Sc2HfIr3 [P4/mmm] by r2SCAN => real permittivity ε′ at 633 nm -4.2, absorptive part ε<sub>2</sub> of the complex permittivity for 633 nm light 15